Computed values

r²SCAN+rVV10 predicts that the reaction Ru(chd)(CO)3 → Ru(chd)(CO)2* + CO (Ru(chd)(CO)3 = tricarbonyl(1,3-cyclohexadiene)ruthenium) at a full inhibitor layer of (dimethylamino)trimethylsilane (bound by SiMe3(NMe2) + H* → SiC3H9* + C2H7N; 2.8 per nm²), less one molecule per cell, on amorphous SiO2 surface with an OH density of 4.1 nm⁻² (1.45 nm² periodic slab model) (remark: not checked against measurements; one patch of a glass that a learned potential made; the slab has a lower form) has a transition-state energy (relative to the separated reactants) of 1.03 eV, an activation barrier (from the adsorbed state) of 1.72 eV and a shift of the transition-state energy by the inhibitor (inhibited less uninhibited surface, each at its best site) of 0.16 eV.